Computed values

DFT-r2SCAN run on Be2GeSiN4 (Pmc21), (120) surface plane finished: γ_surf = 2.3 J/m2
DFT (LDA) run on HgInPb3Bi (P-6), (21-30) surface finished: γ_surf = 0.4 J/m2
DFT-PBEsol run on AlBaGe3 (I4mm), (100) surface plane finished: electron work function = 3.5 eV
Boltzmann equation in r2SCAN+U run on MnPdPt2O6 (Cmmm), temperature: 300 (remark: without scattering by spins) finished: average κ_lat (r2SCAN+U, 300 K) = 28.7 W/m-K, smallest principal value of the lattice thermal conductivity tensor at 300 K from the Boltzmann transport equation with r²SCAN+U = 19.67 W/m-K, lattice thermal conductivity anisotropy κ_max/κ_min at 300 K (r2SCAN+U, BTE) = 2.00